DFT results

Formula & Space group & Functional & Static dielectric constant & experiment \\
\hline
Tl$_{2}$BaHfTe$_{4}$ & I$\bar{4}$2m & HSEsol & 19 & - \\
Rb$_{2}$MnZr$_{3}$O$_{2}$F$_{12}$ & Imm2 & PBEsol+U & 18 & - \\
CuBe$_{4}$O$_{5}$ & P4$_{2}$/mmc & r2SCAN+U, with HSE06's ε∞ & 7 & - \\
Si$_{4}$C$_{3}$ & I2$_{1}$3 & r2SCANh & 11 & - \\
CdVO3 & P-1 & r2SCAN+U, with HSE06's ε∞ & 19 & - \\
CuAlGeSiN$_{4}$ & Pc & r2SCAN+rVV10 & 9 & - \\
chalcopyrite BeSiN2 & I-42d & r2SCAN meta-GGA & 8 & - \\
wurtzite lithium fluoride & - & r2SCAN meta-GGA & 4 & LiF (NaCl structure, Fm-3m): static permittivity = 9.3 (single crystal, 298 K) \\
Pb$_{3}$SnGe$_{4}$Te$_{8}$ & R3m & r2SCAN+rVV10 & 206 & - \\
Rb$_{6}$BaSnNb$_{6}$O$_{21}$ & R3 & r2SCAN meta-GGA & 36 & - \\
YAc$_{3}$Be$_{4}$O$_{10}$ & P1 & r2SCAN meta-GGA & 22 & - \\
CuBe$_{2}$BS$_{4}$ & I$\bar{4}$2m & r2SCAN meta-GGA & 8 & - \\